First-principles data

a gallium dangling bond back-bonded to three N atoms with an F atom added, near the interface of Si3N4 on the polar faces of Al0.25Ga0.75N (Al0.25Ga0.75N side of interface 1 with Si3N4 (Al0.25Ga0.75N(0001), metal polarity), distance 0.6 Å) was studied in HISS (remark: one site in one model; a metastable level in HSE06; the glass itself may hold the carrier; a lower structure may be missing; the passivant also bonds to other atoms; involves a charge at which the stack's own anions bond to each other; the carrier is trapped on other atoms nearby; the same calculation in HSE06 missed its lab check), where its energy of the +2/+1 transition level relative to the valence-band edge of Al0.25Ga0.75N equals 0.91 eV. V_O near the SiO2/Al0.25Ga0.75N interface on the polar faces of Al0.25Ga0.75N (4.4 Å inside a-SiO2, from interface 1, the metal face (0001) of Al0.25Ga0.75N against SiO2, at a 2-fold Si-coordinated site) was studied in HSE06 hybrid DFT (remark: one site in one model; includes a wider rearrangement of the stack; not converged with the cell's size; this method missed its lab check), where its energy of the +2/+1 transition level relative to the valence-band edge of Al0.25Ga0.75N equals 2.47 eV, its thermodynamic transition level (+2/+1), energy below the conduction band edge of Al0.25Ga0.75N equals 1.25 eV, its E_t − E_v (+2/+1), a-SiO2 equals 3.48 eV, its depth of the (+2/+1) defect level below the conduction band edge of amorphous SiO2 equals 3.99 eV, its energy of the +1/0 transition level relative to the valence-band edge of Al0.25Ga0.75N equals 3.15 eV and its thermodynamic transition level (+1/0), energy below the conduction band edge of Al0.25Ga0.75N equals 0.57 eV. Within r2SCAN meta-GGA, aluminum vacancy near the interface of (0001)-oriented Al0.25Ga0.75N with Al2O3 (d = 0.8 Å from interface 1 into Al0.25Ga0.75N, (0001) Ga-face of Al0.25Ga0.75N abutting Al2O3, NN: 3 N + 1 O) (remark: one site in one model; the same calculation in HSE06 missed its lab check) is found to have an energy of the -1/-2 transition level relative to the valence-band edge of Al0.25Ga0.75N of 1.34 eV and an energy of the -2/-3 transition level relative to the valence-band edge of Al0.25Ga0.75N of 1.90 eV.